First-principles data

PBEsol ΔSCF on r²SCAN+rVV10 geometries predicts that a surface Si atom (bonded to F and 2 Si, and to O of the adsorbate; 1.4 Å below the adsorbate-free surface's top heavy atom; Si-F 1.61 Å, Si-Si 2.36 Å, Si-adsorbate O 1.61 Å) beside reacted H2O2 (split into 2 × OH (on Si)) on F-terminated Si(100)-(2×1) (one F per dimer atom) (surface coverage 0.85 nm⁻²) (remark: other products may be lower) has a Si 2p3/2 binding energy (referenced to the vacuum level of the adsorbate-free surface, calibrated to one measured line) of 107.22 eV and a ΔBE(Si 2p3/2) vs. the substrate peak of 1.58 eV.